compound & space group & case & functional & remark & result \\
\hline
zincblende gallium arsenide & - & Pt_i defect, charge 0, atom: As with 4 Ga at 2.43 to 2.63 Å and 1 Pt at 2.51 Å, 2.5 Å from the defect & PBEsol ΔSCF on r2SCAN geometries & such values missed their lab check; one k-point can split like atoms by about 0.3 eV & core-level As 3d binding-energy shift (relative to the perfect crystal) -0.13 eV \\
elementary step TiCl4* → TiCl3* + Cl* on the Al termination of Al3Ti(110) at 17.1 nm⁻² H precoverage & - & A = 1.4 nm² & RPBE//rev-vdW-DF2 & an adsorbed state may be short-lived; the search may have missed a lower arrangement of the layer & activation barrier from the adsorbed reactant 0.22 eV \\
a-In-Sn-Zn-O (In:Sn:Zn = 4:1:1) containing an H_i defect & - & electron chemical potential at the CBM, ½H2 as the reservoir & HISS & a learned potential made the glass; the activation energy is too high, to judge by measurements on In-Ga-Zn oxides & standard deviation over samples of the lowest formation energy plus long-range migration barrier (charge +1) 0.15 eV \\
one additional C atom incorporated in an amorphous Ta75Si25 matrix & - & single cell, lowest-energy configuration, local environment Ta (2.15, 2.16, 2.16, 2.18, 2.23, 2.30 Å), no ZPE & PBEsol on rescaled r2SCAN geometries & not checked against measurements; a learned potential made the glass & solution energy at the most stable site (per atom, from diamond) -1.77 eV \\
organosilicate glass (SiCOH) with CH2 as a quarter of its bridges (modelled as Si32C16O48H32) & - & reaction Si-C + HBr → Si-Br + H-C of one molecule with one Si-C bond, at one 1.87 Å bond picked for a low transition state, with the attacked Si bonded to 2 O and 2 C, and the leaving C to 2 H and 2 Si at angles of 109°, 110° and 111° to the bond & rev-vdW-DF2 on r2SCAN+rVV10 geometries & the same calculation in r2SCAN+rVV10 missed its lab check on reaction energies; the glass is a bond-switching model & reaction energy (from the free gas and the empty glass, negative if favourable) 0.11 eV \\
SiCl4/Si-terminated Mo3Si(110) with an Cl precoverage of 7.4 nm⁻² & - & A = 1.35 nm² & RPBE//rev-vdW-DF2 & the same calculation in rev-vdW-DF2 missed its lab check on clean surfaces & adsorption energy (negative if bound) 0.19 eV; change in adsorption energy from the clean surface (positive if weaker) -0.11 eV \\
silicon & Fd-3m, no. 227 & Zn substituting for Si at the Lomer dislocation, Burgers vector 1/2⟨110⟩, line along ⟨110⟩, glide plane (001), core structure: 5/7 ring, one defect per 15.4 Å of line & HSE06 on r2SCAN geometries & the same calculation in r2SCAN missed its lab check; may be much too strong, as the cell's other dislocations add to the shear; the crystal between the cell's cores is strongly sheared & binding energy to the dislocation (positive if they attract, Fermi level 0.23 eV above the valence band) 1.20 eV; binding energy to the dislocation (positive if they attract, Fermi level 0.93 eV above the valence band) 1.36 eV \\
CH3C(CH3)NCHCH(ads) → CH3C(CH3)N(ads) + C2H2(ads) on Ni2Al3(10-11) with Al termination & - & - & optB88-vdW//rev-vdW-DF2 & the same calculation in rev-vdW-DF2 missed its lab check & activation barrier from the adsorbed reactant 0.85 eV \\
non-crystalline GeSe2 & - & reaction Ge-Se + NH3 → Ge-NH2 + H-Se of one molecule with one Ge-Se bond, scission of a representative 2.35 Å bond, with 4 Se around the attacked germanium and 2 Ge subtending 107° at the leaving selenium & PBE0-D3(BJ) on r2SCAN+rVV10 geometries & a learned potential made the glass; the highest of 2 saddles & calculated gap of the cell at Γ (at the transition state) 2.19 eV \\
amorphous ternary oxide containing gallium and zinc in a mole ratio of 2 to 1 & - & O atom (bonded to 3 Ga and 1 Zn; 3.14 Å from the defect) at an O vacancy holding one H (charge -1; as H on metal; the missing O was bonded to 3 Ga; nearest metals Ga at 1.2 Å, Ga at 1.8 Å, Ga at 2.8 Å, Ga at 2.9 Å and Zn at 3.5 Å) & HSE06 on r2SCAN geometries & such values missed their lab check; a learned potential made the glass; metals trap two of the electrons; the sign means little, as η is near 1 & quadrupole coupling C_Q of ¹⁷O 2.99 MHz \\
zirconium disilicide & Cmcm, no. 63 & C bound to the Zr vacancy, C coordination: 3 Si + 1 Zr & r2SCAN+rVV10 on rescaled r2SCAN geometries & not checked against measurements & binding energy of interstitial C to the vacancy (positive if they attract, without zero-point energy) 1.24 eV; binding energy of interstitial C to the vacancy (positive if they attract, with zero-point energy from r2SCAN) 1.25 eV \\
4H-silicon carbide & P63mc, no. 186 & Sc-for-Si substitution adjacent to a vanadium-for-Si substitution, 4H polytype, charge +1, spin 1/2, on the quasi-cubic site of Si and the quasi-cubic site of Si, about C1 symmetry, nucleus: Si with 4 C at 1.86 to 1.88 Å, 1.86 Å from the atom with the most spin & PBEsol on HSE06 geometries & - & net spin on the atom (in its Voronoi cell) 0.006 electrons \\
single hydrogen atom at an oxygen vacancy site in amorphous In-W-Zn oxide, cation ratio In:W:Zn = 3:1:2 & - & charge +1, H coordinated by In at 1.85 Å and Zn at 1.94 Å, nearest-neighbour O of H at 2.82 Å & r2SCAN & a learned potential made the glass; this method's wavenumbers just missed their lab check & highest harmonic wavenumber of H 1369 cm-1; Bader charge of H -0.47 e \\
Ru(10-10) + 1.1 Br/nm² (adsorbed on the bare surface) & - & cell area 0.92 nm² & RPBE//r2SCAN+rVV10 & r2SCAN+rVV10 missed its lab check on level shifts; r2SCAN+rVV10's magnetism here may be an artefact & work function 4.70 eV; change in work function from the unmodified surface 0.13 eV \\
zincblende indium phosphide & - & nearest-neighbor Mg_In–P_In pair, charge -1, C1 symmetry, local vibrational mode: the 13th highest of 14 found about its light atoms, in a phonon gap & r2SCAN & further local modes may be missing & share of the mode's kinetic energy (on the defect's Mg) 0.32; share of the mode's kinetic energy (on a P 2.56 Å from the defect's Mg) 0.09; share of the mode's kinetic energy (on a P 2.51 Å from the defect's Mg, the higher in share of 2 such) 0.07; share of the mode's kinetic energy (on a nearby In, the higher in share of 2 such) 0.07; share of the mode's kinetic energy (on a P 2.51 Å from the defect's Mg, the lower in share of 2 such) 0.03; share of the mode's kinetic energy (on a P 2.23 Å from the defect's P) 0.02 \\
aminated monoclinic HfO2(001) (bridging NH2: 3.8 nm⁻², bridging OH: 3.8 nm⁻²) & - & C atom (bonded to H and 2 C) of intact adsorbed acetylacetone (enol), surface coverage 0.95 nm⁻² & r2SCAN+rVV10 & the surface is metastable, as it has a lower form; at best metastable, as a reacted form is lower & bond length C-H 1.08 Å; shortest bond length C-C 1.37 Å; longest bond length C-C 1.43 Å; height above the adsorbate-free surface's top heavy atom 2.7 Å \\
SiO2(101) (α-cristobalite, 4.9 single silanols/nm²) & - & band of the skeletal bend at N bonded to two C and Sn (mixed with the Sn-N stretch of N bonded to two C and Sn; skeletal bend at Sn bonded to three N and O; one mode per cell) at the reacting site after the step O-SiMe3* + Sn(NMe2)4 → O-Sn(NMe2)3* + SiMe3(NMe2) (earlier: SiMe3(NMe2) binds at O-H and loses NMe2 as HNMe2), simulation cell of 1.6 nm² & r2SCAN+rVV10 & the product may have lower forms & share of the named motion in the band 38 % \\
Ti2AlC & P63/mmc, no. 194 & Cl_i defect, Cl absorbed from Cl2 gas into its preferred site, coordinated to 2 Ti and 3 Al & r2SCAN & not checked against measurements & solution energy (without zero-point energy) 0.71 eV; solution energy (with zero-point energy) 0.75 eV \\
amorphous ternary oxide containing gallium and zinc in a mole ratio of 5 to 1 & - & O atom (bonded to 2 Ga and 1 Zn; 2.62 Å from the defect) at interstitial H (charge +1; as a hydroxyl; nearest metals Ga at 2.3 Å, Ga at 2.4 Å, Ga at 2.6 Å, Zn at 2.6 Å and Ga at 3.1 Å) & r2SCAN & not checked against measurements; a learned potential made the glass; without the cell's charged background, about 0.2 eV higher per unit of positive charge; with the core hole its sign may differ & initial-state O 1s binding-energy shift (relative to its element's mean in the defect-free film) -0.08 eV; initial-state O 1s binding-energy shift (relative to the same atom without the defect) 0.08 eV \\
Al(CH3O)Cl* → Al(CH3O)* + Cl* on D0₂₃-ZrAl3(110), Al-terminated & - & - & rev-vdW-DF2 & this method missed its lab check & activation barrier from the adsorbed reactant 0.66 eV \\
vanadium disilicide & P6222, no. 180 & oxygen atoms inserted at random interstitial positions, c = 5.8/100 per lattice site, FM starting guess & LDA on PBEsol geometries & the interstitials may not be on their most stable site; not fully relaxed & density of states at the Fermi level 0.52 states/(eV atom) \\
alpha-Al2O3 & R-3c & interstitial Ta, net spin 2 μB at charge -1 and 1 μB at charge -2, in a metastable form at charge -1 & r2SCAN & one charge is never the lowest (negative U); such values missed their lab check & relaxation energy (charge -1, from the geometry of charge -2) 1.17 eV; Huang Rhys factor (charge -1, from the geometry of charge -2) 22; effective phonon energy (charge -1, along the -1/-2 configuration coordinate) 43 meV; relaxation energy (charge -2, from the geometry of charge -1) 1.15 eV; Huang Rhys factor (charge -2, from the geometry of charge -1) 22; effective phonon energy (charge -2, along the -1/-2 configuration coordinate) 42 meV \\
amorphous In-Ga-Zn-O (In:Ga:Zn = 5:1:3) & - & H atom (of a hydroxyl; nearest O at 0.986 and 1.72 Å; its O has In at 2.25 Å (which has 3 O), In at 2.27 Å (6 O), In at 2.34 Å (6 O)) at interstitial H (charge -1; as a hydroxyl; nearest metals In at 2.3 Å, Zn at 2.5 Å, In at 2.5 Å, In at 2.7 Å and Zn at 3.0 Å) & r2SCAN & such values missed their lab check, which had only other elements; a learned potential made the glass; metals trap two of the electrons, and in HSE06 such forms are almost never as stable as charge +1; includes a lasting rearrangement of the glass & quadrupole coupling C_Q of ²H 0.231 MHz; field-gradient asymmetry η 0.04 \\
interstitial O near the interface of amorphous HfO2 on amorphous Al2O3 & - & 4.4 Å into the amorphous HfO2 from interface 2, bonded to 1 Hf + 2 O at charge +2, bonded to 3 Hf at charge -2, Fermi level at the VBM of amorphous HfO2, against O2 molecules & HISS & one site in one model; not checked against measurements & formation energy (charge +2) -0.62 eV; formation energy (charge +1) -0.30 eV; formation energy (charge 0) 0.85 eV \\